DFT-r2SCAN gives Ru₄MnZr₅ (space group P4/mmm) a reflection dip wavelength λ_dip of 440 nm and a reflectivity at the dip of 47 %.
DFT-r2SCAN gives scheelite-type lithium scandium tetrafluoride a scandium 3d occupation number per atom of 1.0, an occupied Sc 3d band center relative to the valence band maximum of -2.29 eV, a fluorine 2p occupation number per atom of 5.6 and an occupied F 2p band center relative to the valence band maximum of -1.49 eV.